Calculated properties

At the hybrid DFT (HSE06) level, Cu4Mg2SiGeSe8 (Amm2) shows a calculated E_gap of 1.5 eV.
According to HISS, a (10-10) film of Ti4Ir3 (about 13 Å thick, with Hf for the outermost Ti) has a calculated E_gap of 0.0 eV.
According to SCAN, Ba3Hf2O7 (I4/mmm) has a calculated E_gap of 4.1 eV.
At the HISS level, the (11-20) surface of Ir2BiO6 (P-31m) (7.9 Å film) (remark: not the ground state) shows a calculated E_gap of 0.0 eV.